compound & symmetry & system & theory & result \\
\hline
niobium tungsten sulfide (NbWS₄) & Cm & sheet, 1L & PBE+D3(BJ) & WF 5.84 eV \\
Al₆CoNi₂ intermetallic & P-31m & - & MEAM (force field) & cell volume per atom 14.2 Å³ per atom \\
MnFeNi intermetallic & P3m1 & - & DFT (PBEsol) & wavenumber of the lowest-lying optical phonon at the Brillouin zone centre (negative if imaginary) 124.0 1/cm \\
TiSnO4 & Cmmm & (010) surface, 6.7 Å film & DFT (PBEsol) & valence band maximum below the vacuum level 7.55 eV \\